First-principles data

Calculations on a sheet of ZrSnS2Se2 (under an in-plane biaxial strain of -3%) with PBEsol (remark: doubtful) yield a workfunction of 5.77 eV.
With LDA, we obtain for a sheet of molybdenum rhenium selenide (MoReSe4) (-1.6% in-plane uniaxial strain perpendicular to the shortest lattice vector) a workfunction of 4.54 eV.
With HSE06, we obtain for a sheet of CoMoS2Se2 (-1.5% in-plane uniaxial strain perpendicular to the shortest lattice vector) (remark: doubtful: this k-mesh is coarse for a metal) a workfunction of 5.28 eV.
Calculations on a sheet of HfTe3 with r2SCAN (remark: doubtful: the k-mesh, or the interpolation on it, may be too coarse) yield a workfunction of 5.27 eV.
Calculations on a sheet of TiOCl with PBEsol yield a workfunction of 5.16 eV.
With PBEsol, we obtain for a sheet of tantalum molybdenum sulfide (TaMoS4) a workfunction of 5.98 eV.
With PBEsol, we obtain for a sheet of cadmium nickel titanium telluride (CdNiTiTe4) (under an in-plane biaxial strain of +0.5%) (remark: doubtful) a workfunction of 4.66 eV.
With LDA, we obtain for a sheet of Al2Se2Te (remark: doubtful) a workfunction of 5.19 eV.
Calculations on a sheet of VSSe (on the lattice of MoSSe) with LDA (remark: doubtful) yield a workfunction of 5.91 eV.
Calculations on a sheet of niobium tungsten molybdenum sulfide (NbWMoS6) with r2SCAN yield a workfunction of 5.98 eV.
Calculations on a sheet of C (under an in-plane biaxial strain of +1.6%) with WC (remark: doubtful) yield a workfunction of 4.42 eV.
With WC, we obtain for a sheet of tantalum sulfide (TaS2) a workfunction of 5.07 eV.